Calculated properties

NbBSe [R3̄m, rhombohedral], nanosheet, 2 layers by MS-PBEl -> DOS near EF (about ±0.2 eV) 0.223 states/eV per atom
Fe₆Co, (112̄0) slab, about 10 Å thick ({321} on the underlying cubic axes), with Mn for the outermost Fe by GGA-PBEsol -> DOS near EF (about ±0.2 eV) 1.111 states/eV per atom, spin polarization around the Fermi energy 8.51 %, largest atomic spin magnetic moment 3.046 Bohr magnetons
AlP₃, (101̄1) slab, about 10 Å thick, with Ge for the outermost Al by r2SCAN meta-GGA -> DOS near EF (about ±0.2 eV) 0.295 states/eV per atom
Ti₃Ir₂CuGaAl₂ [Amm2, orthorhombic], (010) slab, 12.4 Å film by r2SCAN meta-GGA -> DOS near EF (about ±0.2 eV) 0.638 states/eV per atom